| Compound | Symmetry | System | Method | Work function [eV] |
|---|---|---|---|---|
| Ga1 La1 Rh1 | - | film with its surfaces parallel to the (10-10) planes, ~12 Å thick, indexed on the ordered crystal's axes, outermost La replaced by Zr | HSE06 | 3.6 |
| Pd1 Y3 Zn2 (110) | #123 | 9.9 Å thick | r²SCAN | 3.3 |
| Ag5 Au6 Ge1 (001) | #71 | 18.3 Å thick | PBEsol | 4.7 |
| Bi1 Ni1 Se1 (001) | #198 | 9.2 Å thick | HISS | 4.6 |
| Ba2 Mg1 Sn6 (11-20) | #164 | 10.4 Å thick | r²SCAN | 4.0 |
| Y8RuCu2 | C2/m | (100) surface, 8.1 Å film | WC | 2.3 |
| CaLaCuGa | F-43m | (110) surface, 12.8 Å film | r²SCAN | 3.1 |
| In6 La5 Sr1 (001) | #71 | 8.3 Å thick | r²SCAN+SOC | 3.3 |